First-principles data

PBEsol+DMFT at 600 K with a fixed double counting, paramagnetic predicts that sederholmite (NiSe) (double counting: fixed, kelvin: 600) has a gap in the paramagnetic DMFT spectral function of 0.0 eV, a correlation-induced mass enhancement calculated with DMFT of 1.5, a DMFT-calculated electronic heat capacity coefficient per f.u. of 5.0 mJ/(mol K²), a DMFT long-time local moment along one axis in the paramagnetic state, maximum over sites of 0.2 Bohr magnetons and a largest equal-time local moment along one axis in DMFT of 1.07 Bohr magnetons.